Calculations on the gas-phase dissociation c-C3F6O → C2F3O (SMILES F[C]1OC1(F)F) + CF3 (parent molecule: hexafluoropropylene oxide) with B2GP-PLYP-D3(BJ)//ωB97X-D3(BJ) (remark: not checked against measurements) yield a ΔE_diss(0 K) of 4.08 eV.

Calculations on lithium at the gallium position (LiGa) in wurtzite GaN (P63mc, hexagonal) (charge state -2, free-carrier scattering neglected, defect concentration 1 × 10²⁰ cm⁻³, T = 300 K, RTA) with PBEsol (partly with r2SCAN force constants) + T-matrix and Boltzmann transport (remark: the same calculation in r2SCAN missed its lab check on dopants that give free carriers; the defect's scattering is probably a little low) yield a phonon frequency at 50% cumulative lattice thermal conductivity of 2.1 THz and a phonon mean free path (MFP) at which cumulative κ reaches 50% of the total of 700 nm.

With r2SCAN+rVV10, we obtain for TiI4 on hydroxylated monoclinic HfO2(-111) with 2.3 terminal and 2.3 bridging OH per nm² (molecular adsorption, coverage 0.76 nm⁻²) (remark: a bond of the surface opens) a shortest I-Hf bond length between adsorbate and surface of 3.05 Å, a shortest Ti-O bond length between adsorbate and surface of 1.74 Å and a largest-magnitude change in I-Ti bond length on adsorption (signed) of 0.290 Å.

With r²SCAN, we obtain for Sb-doped Si3Ge (P-4m2, 1.5×10²¹ cm⁻³, 4.17% of Si sites substituted) (ordered alloy, periodic array of neutral dopants, site beside 2 Si and 2 Ge, at the undoped r2SCAN lattice, site symmetry mm2, no spin-orbit coupling) (remark: the same calculation in HSE06 missed its lab check; another form is close in energy, and other methods may prefer it; the sampled k-points may miss some valleys) an ε_F − ε_v of 1.057 eV, a m*_e,opt of 0.465 m_0 and an unscreened plasma frequency of 2.11 eV.

With HSE06 on r2SCAN geometries, we obtain for an interstitial Cs impurity in carbon-doped silicon oxide (SiCOH) with 2 CH3 per 3 Si (E_F − E_VBM = E_g/2) (remark: not checked against measurements; the glass is a bond-switching model) a ground-state charge state of 1 e.

With ωB97M-V//r2SCAN+rVV10, we obtain for C2H2 adsorbed on Si(100)-(2×1), with one Cl on each dimer atom (coverage 0.85 per nm², intact) (remark: not checked against measurements; at best metastable, as a reacted form is lower in r2SCAN+rVV10) a binding energy to the surface (negative if bound) of -0.15 eV.

With r2SCAN+rVV10, we obtain for wurtzite AlN with Be on 25% of the cation sites and Hf on 25% of the cation sites (stress-free, one quasi-random Al24Be12Hf12N48 cell) (remark: this method missed its lab check) a k_t² of 16.5 %.

Calculations on the reaction MoO2Cl2 → MoO2Cl* + Cl* at a full inhibitor layer of ethanethiol (bound by EtSH → C2H5S* + ½ H2; 5.9 per nm²), less one molecule per cell, on pristine Mo(110) (1.54 nm² supercell) with optB88-vdW//r2SCAN+rVV10 (remark: not checked against measurements; from a constrained structure, not a true saddle; the top may be a constrained point on the way into the layer) yield an apparent barrier (transition state vs. separated reactants) of -1.08 eV.

Calculations on arsenic at the boron position (AsB) in zinc-blende BN with r²SCAN yield a nearest-neighbour As–N distance, charge state +2 of 1.73 Å, a magnitude of the As displacement from its lattice site for defect charge +2 of 0.00 Å, a nearest-neighbour As–N distance, charge state +1 of 1.76 Å, a magnitude of the As displacement from its lattice site for defect charge +1 of 0.20 Å, a nearest-neighbour As–N distance, charge state 0 of 1.80 Å and a magnitude of the As displacement from its lattice site for defect charge 0 of 0.36 Å.

Calculations on SrTiO3 perovskite (single-domain (111) film, -2% epitaxial strain, P-1 phase, pseudocubic setting a ≤ b ≤ c, T = 0 K, fixed strain) with r2SCAN+rVV10 with PBEsol's Born charges and ε∞ (remark: this method missed its lab check; functionals disagree over twofold along one direction; omits the quantum motion that keeps real SrTiO3 non-polar) yield an average static permittivity ⟨ε_s⟩ of 292, a static dielectric constant ε_s normal to the film plane of 454, a static dielectric constant along a of 304, a static relative permittivity along the b axis of 297 and a static dielectric tensor component ε_cc of 276.

Calculations on a C atom (bonded to H, O and 2 C) of intact adsorbed iPrOH on clean C54 TiSi2(001) surface (surface coverage 0.64 nm⁻²) with r2SCAN+rVV10 (remark: the thin slab distorts; the surface is metastable, as it has a lower form) yield a C–H bond length of 1.09 Å, a C–O bond length of 1.46 Å, a carbon–carbon bond length of 1.51 Å and a height above the topmost non-hydrogen atom of the adsorbate-free surface of 3.2 Å.

Calculations on the aqueous cleavage of the Si-N bond of Si(OH)3-N(CH3)2 (a cluster model of SiCN) by acid hydrolysis with H3O⁺ (3 further explicit waters, etchant at 1 mol/L, associative path) with ωB97M-V/SMD//B3LYP-D4 (remark: this method missed its lab check; ωB97M-V's Si-N barriers are far below those from measured etch rates) yield a ΔG‡ at 25 °C (maximum rise in G from the reactants or any prior minimum) of 30.7 kJ/mol and a log₁₀(k_TST/s⁻¹) per bond (25 °C, [etchant] = 1 M) of 7.4.

Calculations on the gas-phase reaction Ni(EtCp)2 → NiH(EtCp) + cyclo[C(CHCH3)CHCHCHCH] with r2SCAN-D4//PBE0-D3(BJ) (remark: not checked against measurements) yield a ΔH_rxn at 298 K of 263.3 kJ/mol.

Calculations on the aqueous cleavage of the Si-O bond of SiF2-O in the ring SiF2O(SiH2O)3 (a cluster model of SiO2) by OH⁻ (with 3 extra explicit water molecules and 1 M etchant, via an associative route) with LC-ωPBE-D3(BJ)/SMD//B3LYP-D4 (remark: this method missed its lab check) yield a relative Gibbs energy of the pre-reactive complex (25 °C, separated reactants as zero) of 32.8 kJ/mol, an activation free energy ΔG‡ from the isolated reactants to TS1 at 25 °C (H transfer with formation of the Si-O bond) of 42.1 kJ/mol, a ΔG(separated reactants → intermediate adduct) at 25 °C of -55.9 kJ/mol, a Gibbs free energy of TS2 (Si–O bond cleavage) relative to the separated reactants at 25 °C of 11.8 kJ/mol and a G(product complex) − G(separated reactants) at 25 °C of -47.0 kJ/mol.

Calculations on the reaction O-H* + MoO2Cl2 → O-MoO2Cl* + HCl (first ligand exchange) on hydroxyl-covered (0001) face of hexagonal La2O3 with an areal density of 10.0 OH nm⁻² (1.20 nm² surface cell) with r2SCAN+rVV10 (remark: the saddle covers only a later part of the step; the saddle may be that of another motion) yield a ΔZPE of the activation barrier, relative to the path's initial state of -0.15 eV and a zero-point vibrational contribution to the energy of the activated complex, relative to the separated reactants of -0.09 eV.

With RPBE on r2SCAN geometries, we obtain for germanium diffusing by the vacancy mechanism in RuAl (Pm-3m, cubic) (occupying the Al lattice site, associated with a missing Al atom) (remark: the same calculation in r2SCAN missed its lab check; a structure wasn't relaxed in its final electronic state; an upper bound; the vacancy wasn't relaxed in its final electronic state) an activation energy of diffusion at a fixed vacancy concentration of 2.80 eV.